Within PBEsol+DMFT, LiZrRuSb (F-43m) is found to have a largest lasting magnetic moment of any d shell in the paramagnetic regime of 0.000 Bohr magnetons and a max. d-shell μ<sub>inst</sub> of 1.438 Bohr magnetons.

Within PBEsol+DMFT, LiMoOsAl (F-43m) is found to have a largest lasting magnetic moment of any d shell in the paramagnetic regime of 0.045 Bohr magnetons, a max. d-shell μ<sub>inst</sub> of 1.745 Bohr magnetons and a quasiparticle mass renormalization of 1.059.

Within PBEsol+DMFT, BaRh<sub>2</sub>Sb (R-3m) is found to have a largest lasting magnetic moment of any d shell in the paramagnetic regime of 0.038 Bohr magnetons, a max. d-shell μ<sub>inst</sub> of 1.083 Bohr magnetons and a quasiparticle mass renormalization of 1.106.

Within PBEsol+DMFT, FeCd<sub>2</sub>Ag (P4/mmm) (+3% equibiaxial strain in (001)) is found to have a largest lasting magnetic moment of any d shell in the paramagnetic regime of 2.262 Bohr magnetons and a max. d-shell μ<sub>inst</sub> of 2.503 Bohr magnetons.

HfZr<sub>2</sub>TiN<sub>2</sub> (Amm2) was studied in PBEsol+DMFT, where its largest lasting magnetic moment of any d shell in the paramagnetic regime equals 0.072 Bohr magnetons, its max. d-shell μ<sub>inst</sub> equals 1.502 Bohr magnetons and its quasiparticle mass renormalization equals 1.055.

Within PBEsol+DMFT, CoS (F-43m) is found to have a largest lasting magnetic moment of any d shell in the paramagnetic regime of 0.413 Bohr magnetons, a max. d-shell μ<sub>inst</sub> of 1.558 Bohr magnetons and a quasiparticle mass renormalization of 1.577.

LaRh<sub>3</sub>Al<sub>2</sub> (P6/mmm) (at the lattice parameters of LaAg<sub>3</sub>Al<sub>2</sub>) was studied in PBEsol+DMFT, where its largest lasting magnetic moment of any d shell in the paramagnetic regime equals 0.074 Bohr magnetons, its max. d-shell μ<sub>inst</sub> equals 1.205 Bohr magnetons and its quasiparticle mass renormalization equals 1.132.

PtPdNi<sub>4</sub> (F-43m) (at the lattice parameters of MnPdNi<sub>4</sub>) was studied in PBEsol+DMFT, where its largest lasting magnetic moment of any d shell in the paramagnetic regime equals 0.522 Bohr magnetons, its max. d-shell μ<sub>inst</sub> equals 1.041 Bohr magnetons and its quasiparticle mass renormalization equals 2.696.

CaRuO<sub>4</sub> (I4<sub>1</sub>/a) was studied in PBEsol+DMFT, where its largest lasting magnetic moment of any d shell in the paramagnetic regime equals 1.244 Bohr magnetons and its max. d-shell μ<sub>inst</sub> equals 1.934 Bohr magnetons.

Within PBEsol+DMFT, FePd<sub>2</sub>Cu (P4/mmm) (uniaxially strained by +1.5% along [001]) is found to have a largest lasting magnetic moment of any d shell in the paramagnetic regime of 2.871 Bohr magnetons and a max. d-shell μ<sub>inst</sub> of 2.998 Bohr magnetons.

Sc<sub>3</sub>Pd<sub>2</sub>Ag (P4/mmm) was studied in PBEsol+DMFT, where its largest lasting magnetic moment of any d shell in the paramagnetic regime equals 0.000 Bohr magnetons, its max. d-shell μ<sub>inst</sub> equals 0.741 Bohr magnetons and its quasiparticle mass renormalization equals 1.004.

Within PBEsol+DMFT, Sn2PdTeS4Se (P1) is found to have a largest lasting magnetic moment of any d shell in the paramagnetic regime of 0.019 Bohr magnetons and a max. d-shell μ<sub>inst</sub> of 0.951 Bohr magnetons.

Sc<sub>2</sub>TiN (Immm) (at the lattice parameters of Sc<sub>2</sub>ZrN) was studied in PBEsol+DMFT, where its largest lasting magnetic moment of any d shell in the paramagnetic regime equals 0.287 Bohr magnetons, its max. d-shell μ<sub>inst</sub> equals 1.632 Bohr magnetons and its quasiparticle mass renormalization equals 1.165.

Within PBEsol+DMFT, MgVFe<sub>4</sub> (F-43m) (at the lattice parameters of MgTiFe<sub>4</sub>) is found to have a largest lasting magnetic moment of any d shell in the paramagnetic regime of 1.301 Bohr magnetons, a max. d-shell μ<sub>inst</sub> of 2.228 Bohr magnetons and a quasiparticle mass renormalization of 3.027.

LiVSe3 (Cm) was studied in PBEsol+DMFT, where its largest lasting magnetic moment of any d shell in the paramagnetic regime equals 0.000 Bohr magnetons and its max. d-shell μ<sub>inst</sub> equals 1.743 Bohr magnetons.

TiSi<sub>3</sub>C<sub>4</sub> (Amm2) (+2% equibiaxial strain in (001)) was studied in PBEsol+DMFT, where its largest lasting magnetic moment of any d shell in the paramagnetic regime equals 0.000 Bohr magnetons and its max. d-shell μ<sub>inst</sub> equals 1.433 Bohr magnetons.